anticotunnite Cs₂S
functional: r2SCAN+rVV10
formation energy: -1.3 eV/atom
measured: formation enthalpy = -360 kJ/mol (298 K)

SmNiPdP₂ in I4̄m2
functional: r²SCAN
formation energy: -1.0 eV/atom

BeInF₅ in Pnma, (011) surface, against: InP
functional: r2SCAN+rVV10
semilocal ionisation energy: 9.60 eV
semilocal electron affinity: 3.47 eV

V₃Zn₂Ga₂Al₅ in I4/mmm
functional: r²SCAN
volume: 14 Å³/atom

LaRuGe in P4/nmm
functional: GGA-PBEsol
formation energy: -0.7 eV/atom

Li2Ta3WO12 in Cmm2
functional: r²SCAN
density: 7.53 g/cm³
energy above competing phases: 95 meV/atom
cohesive energy: 6.50 eV/atom
states at Fermi level: 0.22 per eV per atom

Eu2Cu3P4 in P-4m2
functional: r²SCAN
formation energy: -0.8 eV/atom

hieratite (K₂SiF₆)
functional: r2SCAN+U ΔSCF
depth of Eu²⁺'s 5d level below the conduction band: 1.27 eV

CuSc₂PS₂ in R3m
functional: r²SCAN
volume: 18 Å³/atom

ilmenite-type ZnGeO3 in R-3
functional: GGA-PBEsol
volume: 10 Å³/atom

Lu₂Hf in C2/m
functional: r²SCAN
largest atomic moment: 0.13 μB
magnetisation: 0.08 T
size of the spin polarisation at Fermi level: 17 %
lead of parallel spins over the best other order: 8 meV per magnetic atom

Al₁₂Ga₂₄N₃₆ doped with cadmium
functional: HSE06 multiphonon capture (equal parabolas, linear coupling) plus radiative capture
log10 of the hole capture coefficient: -7.63 cm³/s

GeSi grown at 900 °C with 25% Si and Ga doping of 10^19 cm⁻³
functional: HSE (25% exact exchange in Si, 33% in Ge) defect energies with mass action
remark: an upper limit
log10 of the compensating charge per cm³: 12

Re₁₀Ga₁₁Si₉ in P2, (010) surface
functional: BEEF-vdW, on RPBE's structures
adsorption energy of C by BEEF-vdW: 2.12 eV
adsorption energy of O by BEEF-vdW: -0.38 eV
adsorption energy of C less that of O by BEEF-vdW: 2.50 eV

ThGeS in I4/mmm, (001) surface
functional: GGA-PBE
work function: 4.0 eV

SrB2C2 in P4/mbm
functional: r²SCAN
volume: 12 Å³/atom

threefold vacancy in HfO2, 4 nm on 1 nm of SiO2 with a dipole of +0.4 V
functional: VASP (PBEsol, Makov-Payne)
binding energy: 0.000 eV
log10 of the threshold drift in mV: 1.69
log10 of the gate leakage in A/cm²: -2.78
log10 of the telegraph noise in µV: 3.28

CuMoO₄ in I4̄
functional: r2SCAN+U
calculated band gap: 1.5 eV

CePdP in P63/mmc, (10-12) surface
functional: r2SCAN+rVV10
work function: 3.1 eV

LiRu₂Al₃ in Cmmm, (110) surface
functional: r2SCAN+rVV10
work function: 2.3 eV

Ag₂CdCl₄ in Imma
functional: r2SCAN+rVV10
formation energy: -1.0 eV/atom

Ni₃Sb₂Se₂ in R3̄m
functional: r²SCAN
net magnetic moment: 0.0 μB/atom

CeCuAs₂ in P4/nmm
functional: r²SCAN
formation energy: -1.0 eV/atom

NaSrMgAg in P4/nmm, (001) surface
functional: PET-MAD, on a structure that it relaxed and DFT didn't
adsorption energy of H by a learned potential, which relaxed the structure: -0.33 eV
adsorption energy of N by a learned potential, which relaxed the structure: -0.20 eV
adsorption energy of H less that of N by a learned potential, which relaxed the structure: -0.13 eV